Computed values

cubic diamond (C), F at an interstitial site (F(i)), neutral charge state with 1 unpaired electron; hybrid DFT (HSE06) (remark: from a small supercell, whose images affect the defect strongly; rough, as an atom is too loosely held to be harmonic); on-site IFC of F (softest axis) 5.3 eV/Å²; on-site IFC of F (intermediate axis) 10.7 eV/Å²; maximum principal value of the onsite force-constant tensor Φii of the fluorine atom 94.4 eV/Å²
4H-SiC, F substitutional on C (FC), 4H phase, off-center F_C(h) in the -1 charge state; DFT (PBEsol) (remark: from a small supercell, whose images affect the defect strongly); on-site IFC of F (softest axis) 2.9 eV/Å²; on-site IFC of F (intermediate axis) 5.3 eV/Å²; maximum principal value of the onsite force-constant tensor Φii of the fluorine atom 20.1 eV/Å²